Compound  Space group  Theory  Result
VMn3Co4  I4/mmm, tetragonal  DFT (r2SCAN)  vanadium 3d occupation number per atom 3.9; DOS-weighted average of E − E_F over occupied V 3d states -2.73 eV; manganese 3d occupation number per atom 5.8; DOS-weighted average of E − E_F over occupied Mn 3d states -2.32 eV; cobalt 3d occupation number per atom 7.8; DOS-weighted average of E − E_F over occupied Co 3d states -2.27 eV
CuMoC2O4NH5  P-1, triclinic  DFT (r2SCAN)  molybdenum 4d occupation number per atom 3.4; VBM-referenced center of mass of the occupied Mo 4d partial DOS -4.62 eV; carbon 2p occupation number per atom 2.9; VBM-referenced center of mass of the occupied C 2p partial DOS -5.47 eV; oxygen 2p occupation number per atom 4.8; VBM-referenced center of mass of the occupied O 2p partial DOS -3.17 eV
Na2ScTiS4  P2/m, monoclinic  DFT (r2SCAN)  scandium 3d occupation number per atom 1.6; titanium 3d occupation number per atom 2.6; VBM-referenced center of mass of the occupied Ti 3d partial DOS -2.75 eV; sulfur 3p occupation number per atom 5.0; VBM-referenced center of mass of the occupied S 3p partial DOS -3.58 eV
C9H12ClN3O3Zn  P-1  r²SCAN+rVV10  carbon 2p occupation number per atom 2.6; VBM-referenced center of mass of the occupied C 2p partial DOS -5.29 eV; oxygen 2p occupation number per atom 4.7; VBM-referenced center of mass of the occupied O 2p partial DOS -4.43 eV; chlorine 3p occupation number per atom 5.7; VBM-referenced center of mass of the occupied Cl 3p partial DOS -2.21 eV
Sc6AsP3S2  C2/m, monoclinic  DFT (r2SCAN)  phosphorus 3p occupation number per atom 4.1; DOS-weighted average of E − E_F over occupied P 3p states -3.41 eV; sulfur 3p occupation number per atom 4.8; DOS-weighted average of E − E_F over occupied S 3p states -5.05 eV
Hf5Zr2Co2Pd  P4/mbm, tetragonal  DFT (r2SCAN)  hafnium 5d occupation number per atom 3.0; DOS-weighted average of E − E_F over occupied Hf 5d states -2.03 eV; zirconium 4d occupation number per atom 3.0; DOS-weighted average of E − E_F over occupied Zr 4d states -1.43 eV; cobalt 3d occupation number per atom 7.9; DOS-weighted average of E − E_F over occupied Co 3d states -2.16 eV
B2 CoGa  Pm-3m  DFT (r2SCAN)  cobalt 3d occupation number per atom 8.0; DOS-weighted average of E − E_F over occupied Co 3d states -1.80 eV; gallium 4s occupation number per atom 1.0; DOS-weighted average of E − E_F over occupied Ga 4s states -7.80 eV; gallium 4p occupation number per atom 2.4; DOS-weighted average of E − E_F over occupied Ga 4p states -4.64 eV
LiTlZrSe3  P21/m, monoclinic  r²SCAN+rVV10  thallium 6s occupation number per atom 1.9; VBM-referenced center of mass of the occupied Tl 6s partial DOS -4.54 eV; thallium 6p occupation number per atom 0.9; zirconium 4d occupation number per atom 2.6; selenium 4p occupation number per atom 4.7; VBM-referenced center of mass of the occupied Se 4p partial DOS -2.28 eV
CaMnFeAs2  I-4m2, tetragonal  DFT (r2SCAN)  arsenic 4p occupation number per atom 4.4; DOS-weighted average of E − E_F over occupied As 4p states -3.33 eV
La3MnInS7  P63, hexagonal  DFT (r2SCAN)  lanthanum 5d occupation number per atom 1.7; lanthanum 4f occupation number per atom 0.2; VBM-referenced center of mass of the occupied La 4f partial DOS -1.80 eV; manganese 3d occupation number per atom 5.3; VBM-referenced center of mass of the occupied Mn 3d partial DOS -2.62 eV; indium 5s occupation number per atom 0.9
Rb3TeF8  I-42m, tetragonal  DFT (r2SCAN)  rubidium 4p occupation number per atom 6.0; VBM-referenced center of mass of the occupied Rb 4p partial DOS -9.48 eV; tellurium 5s occupation number per atom 1.4; VBM-referenced center of mass of the occupied Te 5s partial DOS -9.50 eV; tellurium 5p occupation number per atom 1.3; VBM-referenced center of mass of the occupied Te 5p partial DOS -6.63 eV
Sc3Fe2Sn4  C2/m, monoclinic  DFT (r2SCAN)  tin 5p occupation number per atom 3.1; DOS-weighted average of E − E_F over occupied Sn 5p states -2.80 eV
Li2SrPbCl6  R3, rhombohedral  r²SCAN+rVV10  lead 6s occupation number per atom 2.0; VBM-referenced center of mass of the occupied Pb 6s partial DOS -5.76 eV; lead 6p occupation number per atom 1.2; chlorine 3p occupation number per atom 5.7; VBM-referenced center of mass of the occupied Cl 3p partial DOS -1.62 eV
Sc3Ir4Zn  R-3m  DFT (r2SCAN)  scandium 3d occupation number per atom 1.9; DOS-weighted average of E − E_F over occupied Sc 3d states -2.80 eV; iridium 5d occupation number per atom 8.2; DOS-weighted average of E − E_F over occupied Ir 5d states -2.68 eV; zinc 3d occupation number per atom 10; DOS-weighted average of E − E_F over occupied Zn 3d states -6.92 eV
ordered Mg0.2Zn0.8Rh  P4/mmm, tetragonal  DFT (r2SCAN)  rhodium 4d occupation number per atom 8.7; DOS-weighted average of E − E_F over occupied Rh 4d states -1.86 eV; zinc 3d occupation number per atom 10; DOS-weighted average of E − E_F over occupied Zn 3d states -6.67 eV
BaAgP  P63/mmc, hexagonal  r²SCAN+rVV10  barium 5p occupation number per atom 6.0; VBM-referenced center of mass of the occupied Ba 5p partial DOS -13.76 eV; silver 4d occupation number per atom 9.8; VBM-referenced center of mass of the occupied Ag 4d partial DOS -5.26 eV; phosphorus 3p occupation number per atom 4.7; VBM-referenced center of mass of the occupied P 3p partial DOS -2.45 eV